In₃NPSb (Cm); r2SCAN; unit-cell parameter a 13.59 Å; b-axis length 4.050 Å; unit-cell parameter c 11.71 Å
Al₂B₂CoMn₂ (Cmmm), Cu dopant on a Co site (CuCo), 1 in 5; SOGGA; near-Fermi-level density of states (DOS, window half-width ≈ 0.4 eV) 0.578 states/eV per atom; DOS spin polarization near E_F 7.81 %; total magnetic moment per cell 2.893 μ_B; largest local magnetic moment (spin contribution) 0.321 μ_B
(010)-oriented Ca₃SrZn surface (Cm), 4.1 Å film; PBEsol (remark: doubtful); near-Fermi-level density of states (DOS, window half-width ≈ 0.2 eV) 1.012 states/eV per atom
fluorite-type PtSn₂ (Fm3̄m), rhenium at the tin position, on 1 of 16 sublattice sites; PBEsol; near-Fermi-level density of states (DOS, window half-width ≈ 0.4 eV) 0.457 states/eV per atom; DOS spin polarization near E_F 0.38 %; total magnetic moment per cell 1.119 μ_B; largest local magnetic moment (spin contribution) 0.749 μ_B